At the DFT-PBEsol level, Ga2SiS (space group I-42d) shows a shear modulus (VRH average) of 37.02 GPa, a VRH-averaged elastic modulus E of 93.74 GPa, a single-crystal elastic constant C11 of 98.51 GPa, a single-crystal elastic constant C12 of 54.02 GPa and a single-crystal elastic constant C13 of 48.29 GPa.
According to DFT-PBEsol, Pb$_{5}$S$_{4}$Se (space group C2/m) has a shear modulus (VRH average) of 32.23 GPa, a VRH-averaged elastic modulus E of 81.69 GPa, a ν$_{VRH}$ of 0.267, a polycrystalline longitudinal sound velocity of 3.591 km/s and a transverse wave speed c$_{T}$ in a polycrystalline solid of 2.023 km/s.
According to PET-MAD-S 1.6+D3(BJ) (machine-learned potential), Ag2CdGeSe2S2 (space group C2) has a shear modulus (VRH average) of 12.80 GPa, a VRH-averaged elastic modulus E of 35.49 GPa, an ω$_{max}$(Γ) of the simulation cell of 359.3 cm⁻¹, an Ag$_{2}$CdGeS$_{4}$–Ag$_{2}$CdGeSe$_{4}$ mixing energy (I$\bar{4}$2m endmembers as reference) of -0.459 meV per atom, a ν$_{VRH}$ of 0.387 and a polycrystalline longitudinal sound velocity of 3.591 km/s.
At the SevenNet-l3i5 (machine-learned potential) level, Rb$_{2}$AuF (space group R$\bar{3}$m) shows a shear modulus (VRH average) of 5.75 GPa, a VRH-averaged elastic modulus E of 15.06 GPa, a single-crystal elastic constant C11 of 18.62 GPa, a single-crystal elastic constant C12 of 10.98 GPa, a single-crystal elastic constant C13 of 8.88 GPa and a single-crystal elastic constant C33 of 24.40 GPa.